Q: What does GGA-PBEsol give for orthorhombic Be3Li6Si2Ge (Imm2)?
A: The average bond length from Ge to its 8 closest atoms is 2.510 Å.